DD-PBE0 on HSE06 geometries predicts that Sc on Sn's site in rutile SnO2 in P42/mnm (charge 0, spin 1/2, about Cs symmetry) has a total net spin on oxygen atoms of 1.02 electrons, a total net spin on scandium atoms of -0.01 electrons and a total net spin on tin atoms of -0.01 electrons.

r2SCAN on HSE06 geometries gives Ti_Zr-Y_Zr in m-O2Zr (0 charge state, S = 1/2, symmetry close to C1) (remark: a lower, rearranged state exists) a total net spin on oxygen atoms of 1.05 electrons, a total net spin on titanium atoms of -0.02 electrons, a total net spin on yttrium atoms of 0.00 electrons and a total net spin on zirconium atoms of -0.03 electrons.

DD-PBE0 on HSE06 geometries gives the Rh_Zn defect in B4 OZn (Q = +2, S = 1/2, point group ~Cs) a total net spin on oxygen atoms of 0.35 electrons, a total net spin on rhodium atoms of 0.63 electrons and a total net spin on zinc atoms of 0.03 electrons.

HSE06 gives the Sn_Y defect in C-type O3Y2 (q = 0, S = 1/2, 6-fold coordinated Y site with a mean O–Y distance of 2.28 Å, approximate S6 symmetry) (remark: this charge is never the stable one) a total net spin on oxygen atoms of 0.58 electrons, a total net spin on tin atoms of 0.35 electrons and a total net spin on yttrium atoms of 0.07 electrons.